First-principles data

ZrC (space group Fm-3m), Ru on Zr's site by r2SCAN (remark: not checked against measurements) -> dissolution energy of Ru with elemental bulk Ru and Zr as reference states 4.39 eV
organosilica glass (SiCOH) with Si:CH3 = 3:1 (model composition Si30C10O55H30), reaction Si-CH3 + NH3 → Si-NH2 + CH4 of one molecule with one Si-CH3 bond, single typical site prior to adsorption: bond length 1.83 Å, Si to be attacked with 3 O and 1 C neighbors, departing C with 3 H and 1 Si neighbors at 108°, 112° and 113° to the bond by r²SCAN+rVV10 (remark: the glass is a bond-switching model) -> Bader effective charge of the Si being attacked 3.15 e, Bader charge q(C) of the leaving atom -0.74 e
a-Al2O3 (7.2 OH/nm²), reaction O-H* + MoO2Cl2 → O-MoO2Cl* + HCl at a full inhibitor layer of (dimethylamino)trimethylsilane (bound by SiMe3(NMe2) + H* → SiC3H9* + C2H7N; 2.7 per nm²), supercell area 1.11 nm², p_gas = 10 Pa by transition-state theory on r²SCAN+rVV10 (remark: not checked against measurements; one patch of a glass that a learned potential made; the slab has a lower form; with estimated vibrations) -> Arrhenius activation energy at 400 °C, relative to the adsorbed state 0.73 eV, log10 of the prefactor of the reaction from the adsorbed state in s⁻¹ at 400 °C 11.8, log10(k/s⁻¹) from the adsorbed state at 400 °C 6.3, decadic logarithm of the reverse reaction rate constant, k in s⁻¹, at 400 °C 12.2, log10 of the reaction probability at 400 °C -6.3
gas-phase NH2 elimination from WCl(NH2)⁻ yielding WCl⁻ by ωB97M-V//ωB97X-D3(BJ) (remark: not checked against measurements) -> dissociation energy (T = 0 K) 3.89 eV
self-standing CeO2(111) film of 5 cationic layers derived from the bulk Fm-3m fluorite structure, H2O adsorbed on both faces, 1 per 51 Å² on each by one-shot HSE06 on r²SCAN+rVV10 orbitals and geometries (remark: the same calculation in r2SCAN+rVV10 missed its lab check) -> E_surf (mean of both faces, relative to the crystal and free H2O at 0 K) 0.6 J/m², E_ads per H2O on the clean slab (negative if exothermic) -0.492 eV
non-crystalline InGaZnO4 formed by cooling at 270 kelvin per picosecond, O atom (neighbours Ga at 1.91 Å (which has 4 O), Ga at 1.91 Å (3 O), Zn at 2.06 Å (4 O), In at 2.39 Å (6 O); 3.64 Å from the defect) at an O vacancy holding one H (charge 0; as H on metal; the missing O was bonded to 1 In, 1 Ga and 2 Zn; nearest metals Ga at 1.8 Å, Zn at 2.1 Å, In at 2.4 Å, Zn at 2.6 Å and Ga at 2.6 Å) by LAK on r²SCAN geometries (remark: a learned potential made the glass; this form is never the stable one in HSE06) -> local s spin magnetization inside the PAW sphere 0.004 electrons, p component of the local spin magnetization in the PAW sphere 0.052 electrons
gas-phase dissociation InH2(OH2)⁻ (in loosely held pieces) → InH(OH2)⁻ (as loosely held pieces) + H by ωB97M-V//ωB97X-D3(BJ) (remark: not checked against measurements) -> dissociation energy (T = 0 K) 2.65 eV
Os (space group P63/mmc), interstitial B at the I2 stacking fault on (0001) by r2SCAN -> Bader charge of B at the lowest-energy site in the fault -0.17 e, nearest-neighbour distance of B at the lowest-energy site in the fault 2.076 angstrom, QTAIM charge of B at a site remote from the fault -0.21 e, shortest bond length of B in the bulk-like region away from the fault 2.035 angstrom, relaxation volume far from the fault 8.2 Å^3
4H-silicon carbide, Zn_{Si} defect, 4H, q = 0, S = 1, Si(h) site, approx. Cs symmetry by PBEsol on HSE06 geometries (remark: such values missed their lab check; not corrected for spin contamination; values under 150 MHz may be the supercell's) -> spin-spin dipolar zero-field splitting parameter D 1489 MHz, magnitude of the spin-spin contribution to the fine-structure parameter E 21 MHz
reaction Ru(chd)(CO)* → Ru(CO)* + chd* on Al-terminated RuAl(100), chd: 1,3-cyclohexadiene by optB88-vdW//rev-vdW-DF2 (remark: the same calculation in rev-vdW-DF2 missed its lab check; only an estimate, as no saddle converged) -> reaction barrier measured from the adsorbed reactant 1.59 eV
gas-phase dissociative ionization e⁻ + SbH2(iPr) → SbH(iPr)⁺ (rearranged) + H + 2 e⁻ by PBE0-D3(BJ)//ωB97X-D3(BJ) (remark: not checked against measurements) -> thermodynamic threshold (T = 0 K) 10.29 eV
bare TiN(100) slab, reaction ethanedithiol → C2H5S2* + H* (by S-H scission, on the surface's metal atoms; ethanedithiol = 1,2-ethanedithiol), 1.16 nm² supercell by r²SCAN+rVV10 (remark: this method missed its lab check on barriers; a structure isn't fully relaxed; its electronic state is in doubt) -> surface reaction barrier starting from the adsorbed state 0.56 eV
amorphous SiC:H with a hydrogen content of 42 at.% (simulation cell Si40C44H60), one HF molecule, lowest-energy solute site in one amorphous cell, centred 2.22 Å from the nearest atom of the solute-free host, minimum solute–host separation r(H–H) = 1.45 Å by rev-vdW-DF2 on r²SCAN+rVV10 geometries (remark: not checked against measurements; the glass is a bond-switching model) -> gas insertion energy E_ins (w.r.t. the free gas, negative for binding) -0.27 eV
O2_i molecule in a-In-Ga-Zn-O at an In:Ga:Zn atomic ratio of 1:3:6, void-adjacent site where it sits as triplet O2 in charge state 0, neither O bonded to a metal by DD-PBE0 (remark: a learned potential made the glass; not checked against measurements, and a related check on crystals missed; one site in one model; includes a lasting rearrangement of the glass) -> U_eff -0.52 eV
gas-phase reaction SiH3(NMe2) + NH3 → SiH2(NH2)(NMe2) + H2 by ωB97M-V//PBE0-D3(BJ) in PySCF -> ΔH_298K for the reaction -55.0 kJ/mol
B8Nb7Ru6 (space group P6/m), after r2SCAN structural relaxation by HSE06 + Boltzmann transport with a constant mean free path (remark: the same calculation in r2SCAN missed its lab check; so anisotropic that a polycrystal's value can lie far from the mean) -> n_H(295 K) from the magnitude of the mean Hall coefficient 1.49 ×10²² cm⁻³, Hall mobility at 295 K divided by the mean free path in nm 1.71 cm²/Vs
gaseous Ti(NH3), name: amminetitanium by ωB97M-V//ωB97X-D3(BJ) -> ground-state multiplicity 3
gaseous Cu(hfac), name: (hexafluoroacetylacetonato)copper by B2GP-PLYP-D3(BJ)//ωB97X-D3(BJ) (remark: not checked against measurements) -> VEA 0.85 eV, EA_ad 1.46 eV, vertical detachment energy of the anion 1.79 eV
monoclinic zirconia (space group P2_1/c), Ta_{Zr}-N_{O} complex, defect charge 0, O site with CN = 4, C1 point symmetry by RPBE at r²SCAN's lattice -> N–Ta bond length at the defect 1.991 angstrom
restructured hydroxylated hexagonal La2O3(0001) carrying OH, following ligand exchange of 2.5 OH nm⁻² for F, reaction OH(surface) + HF(g) → F(surface) + H2O(g), 1.20 nm² surface cell by rev-vdW-DF2//r²SCAN+rVV10 (remark: not checked against measurements) -> cumulative average reaction energy up to this coverage, starting from zero -0.87 eV, mean energy of reaction for raising the coverage from 0.8 per nm² to this value -0.86 eV
amorphous indium gallium zinc oxide with an atomic ratio of In:Ga:Zn = 10:1:1, In atom (neighbours O at 2.06, 2.12, 2.13, 2.19 and 2.24 Å; nearest metal In at 3.23 Å; 2.27 Å from the defect) at an O vacancy (charge +2; the missing O was bonded to 3 In and 1 Zn; nearest metals Zn at 2.3 Å, In at 2.3 Å, In at 2.4 Å, In at 2.7 Å and Zn at 3.1 Å) by LAK ΔSCF on r²SCAN geometries (remark: not checked against measurements; a learned potential made the glass; without the cell's charged background, about 0.2 eV higher per unit of positive charge) -> In 3d core-level binding energy shift relative to the In average in the defect-free film 0.49 eV
HfO2(-111) (monoclinic, hydroxylated, 2.3 terminal OH nm⁻² + 2.3 bridging OH nm⁻²), C atom (bonded to 3 H and C; one of 4 alike) of intact adsorbed SiH3(NiPr2), θ = 0.76 nm⁻² by PBEsol ΔSCF on r²SCAN+rVV10 geometries (remark: not checked against measurements) -> chemical shift ΔE_b of the carbon 1s binding energy relative to carbon bonded to 3 hydrogen atoms and to carbon in SiH3(NiPr2) vapour -0.71 eV
Mo(111) with adsorbed SiH2OC(CH3)(CHC(CH3)(O)) by optB88-vdW//rev-vdW-DF2 (remark: the same calculation in rev-vdW-DF2 missed its lab check; some starts fell apart, so it may be short-lived) -> energy of formation from CH4(g), H2O(g), SiH4(g) and H2(g) 0.52 eV
otherwise hydrogen-terminated Si(001) 2x1 surface, reaction Ge2H6(g) → GeH3* + GeH3* (dissociative adsorption) at the two atoms of one dimer (bare Ge and bare Ge), 2.36 nm² surface cell by transition-state theory on ωB97M-V//r²SCAN+rVV10 (remark: r2SCAN+rVV10 missed its lab check on barriers) -> log rate (base 10, s⁻¹ per free site) with the gas at 1 Torr as the initial state, at 400 °C 0.8, log rate (base 10, s⁻¹ per free site) with the gas at 1 Torr as the initial state, at 600 °C 1.0, log rate (base 10, s⁻¹ per free site) with the gas at 1 Torr as the initial state, at 800 °C 1.1, log rate (base 10, s⁻¹ per free site) with the gas at 1 Torr as the initial state, at 1000 °C 1.2, log10 of the rate constant in s⁻¹ from the adsorbed state at 400 °C 7.7, log10 of the rate constant in s⁻¹ from the adsorbed state at 600 °C 8.6
NiCp2 adsorbed on bare Cu(111), non-dissociative adsorption, θ = 1.14 nm⁻² by r²SCAN+rVV10 (remark: this method missed its lab check) -> adsorption energy E_ads (negative = exothermic) -0.98 eV
lutetium-doped wurtzite Al0.67Sc0.33N (2.08% of cation sites), fully relaxed, single Al31Sc16LuN48 SQS by r2SCAN (remark: the same calculation in r2SCAN+rVV10 missed its lab check) -> electromechanical coupling factor kt² 20.1 %
isolated slab with 6 metal-atom layers built from bulk antipolar Pbca Hf0.5Zr0.5O2 in the (100) orientation, hkl for a 10.0 × 5.2 × 5.1 Å cell, Hf/Zr planes alternating, 1 × (O → 2 F) per face per 27 Å² by HSE06 on r²SCAN+rVV10 geometries (remark: not checked against measurements; the k-mesh can miss a band edge) -> energy from the valence band maximum to the vacuum level (average of both surfaces) 9.78 eV, χ (mean of both faces) 4.03 eV, calculated energy gap (counting any surface states) 5.8 eV
Si(OEt)4 adsorbed on bare rutile SnO2(110), non-dissociative adsorption, θ = 0.78 nm⁻² by rev-vdW-DF2//r²SCAN+rVV10 (remark: not checked against measurements; depends on the slab's thickness; at best metastable, as a reacted form is lower in r2SCAN+rVV10) -> adsorption energy E_ads (negative = exothermic) -2.23 eV
CH3* → CH2* + H* on the Al-terminated Al3Ti(110) surface by r²SCAN+rVV10//rev-vdW-DF2 (remark: the same calculation in rev-vdW-DF2 missed its lab check) -> reaction barrier measured from the adsorbed reactant 0.95 eV
non-crystalline Al2O3 layer over a non-crystalline InGaZnO4 underlayer, Ga atom (bonded to 4 O at 1.86 to 1.93 Å and 1 F at 1.91 Å; bonded to the added F; 0.8 Å into the amorphous InGaZnO4 from the interface) at an O vacancy with added F (charge +1; 2.3 Å into the amorphous InGaZnO4 from the interface) in a stack by r²SCAN ΔSCF on HSE06 geometries (remark: atoms' shifts narrowly missed their lab check; one small model of the interface) -> defect-induced shift in the Ga 2p binding energy of the same atom 0.71 eV
fluorine substituting for oxygen in amorphous indium gallium zinc oxide (In:Ga:Zn = 1:4:1), charge -1, as a fluoride ion, with two electrons trapped near it, with F bonded to Ga at 2.05 Å, Ga at 2.09 Å, Ga at 2.16 Å by r2SCAN (remark: a learned potential made the glass; in a larger cell the conduction band may take its electrons) -> highest harmonic vibrational frequency of the defect atoms (host fixed) 323 cm^-1, Bader charge of that F -0.81 e
amorphous indium gallium zinc oxide with an atomic ratio of In:Ga:Zn = 1:2:1, O atom (bonded to 1 In and 2 Ga; 2.69 Å from the defect) at an O vacancy (charge 0; the missing O was bonded to 1 In, 2 Ga and 1 Zn; nearest metals Ga at 1.6 Å, In at 1.6 Å, Zn at 1.9 Å, Ga at 3.2 Å and Ga at 3.2 Å) by LAK on r²SCAN geometries (remark: such values missed their lab check; a learned potential made the glass; includes a lasting rearrangement of the glass) -> ¹⁷O quadrupole coupling C_Q (eQV_zz/h) 4.98 MHz